Computed values

SevenNet-l3i5 (machine-learned potential) predicts that tetragonal Ba₆GaBiO₂ (barium gallium bismuth oxide) (#123) has a second-order elastic constant C44 of 12.07 GPa, a Poisson's ratio (Voigt–Reuss–Hill average) of 0.313, a longitudinal wave velocity of the polycrystalline aggregate of 2.886 km/s, a transverse elastic wave velocity in the polycrystal of 1.504 km/s and a θD^el of 154.7 K.
PET-OMat-S (machine-learned potential) gives trigonal magnesium germanium nitride (MgGeN₂) (#156) a second-order elastic constant C44 of 57.31 GPa, a Poisson's ratio (Voigt–Reuss–Hill average) of 0.262, a longitudinal wave velocity of the polycrystalline aggregate of 7.232 km/s, a transverse elastic wave velocity in the polycrystal of 4.107 km/s and a θD^el of 588.3 K.
SevenNet-0 (machine-learned potential) predicts that hexagonal ordered Ta₀.₅Nb₀.₅N (#187) has a second-order elastic constant C44 of 142.9 GPa.
GGA-PBEsol predicts that rhombohedral ScLaBiFeO₆ (#146) (remark: not the ground state) has a second-order elastic constant C44 of 53.51 GPa, a frequency of the highest optical mode at Γ in the computed cell of 656.5 cm^-1, a maximum spin magnetic moment on a single atom of 3.670 Bohr magnetons, a Poisson's ratio (Voigt–Reuss–Hill average) of 0.293, a longitudinal wave velocity of the polycrystalline aggregate of 5.273 km/s and a transverse elastic wave velocity in the polycrystal of 2.851 km/s.
PET-OMat-S (machine-learned potential) predicts that trigonal SnGe₂SeTe₂ (#156) has a second-order elastic constant C44 of 21.21 GPa, a Poisson's ratio (Voigt–Reuss–Hill average) of 0.256, a longitudinal wave velocity of the polycrystalline aggregate of 3.006 km/s, a transverse elastic wave velocity in the polycrystal of 1.723 km/s and a θD^el of 186.5 K.
GGA-PBE predicts that rhombohedral InAlO₃ (indium aluminum oxide) (#167) has a second-order elastic constant C44 of 45.18 GPa, a frequency of the highest optical mode at Γ in the computed cell of 797.1 cm^-1, a Poisson's ratio (Voigt–Reuss–Hill average) of 0.326, a longitudinal wave velocity of the polycrystalline aggregate of 6.412 km/s, a transverse elastic wave velocity in the polycrystal of 3.261 km/s and a θD^el of 470.7 K.
PET-OMAD-S+D3(BJ) (machine-learned potential) gives rhombohedral zinc silicon nitride (ZnSiN₂) (#160) a second-order elastic constant C44 of 73.42 GPa.
PET-OMat-S (machine-learned potential) gives trigonal In₄B₄N₄AsP₃ (#156) a second-order elastic constant C44 of 48.51 GPa, a frequency of the highest optical mode at Γ in the computed cell of 914.9 cm^-1 and a formation energy referenced to the P3m1 phases of InBNP and InBNAs of 0.057 meV per atom.
SevenNet-l3i5 (machine-learned potential) predicts that rhombohedral ordered Hf₀.₇₅Ti₀.₂₅C (#166) has a second-order elastic constant C44 of 188.2 GPa, a Poisson's ratio (Voigt–Reuss–Hill average) of 0.210, a longitudinal wave velocity of the polycrystalline aggregate of 6.596 km/s, a transverse elastic wave velocity in the polycrystal of 3.997 km/s and a θD^el of 574.8 K.
PET-OMAD-S (machine-learned potential) predicts that Cs4Tl3InI8 (P-3m1) has a second-order elastic constant C44 of 9.49 GPa, a frequency of the highest optical mode at Γ in the computed cell of 70.82 cm^-1, a formation energy referenced to the P-3m1 phases of CsTlI₂ and CsInI₂ of -0.318 meV per atom, a Poisson's ratio (Voigt–Reuss–Hill average) of 0.346, a longitudinal wave velocity of the polycrystalline aggregate of 1.890 km/s and a transverse elastic wave velocity in the polycrystal of 0.918 km/s.
MACE-MPA-0+D3(BJ) (machine-learned potential) predicts that NaAgCO3 (P63/mmc) has a second-order elastic constant C44 of 4.40 GPa, a frequency of the highest optical mode at Γ in the computed cell of 1373 cm^-1 and a Poisson's ratio (Voigt–Reuss–Hill average) of 0.378.
EAM (force field) gives rhombohedral Pd₂Cu₃ intermetallic (#166) a second-order elastic constant C44 of 33.71 GPa.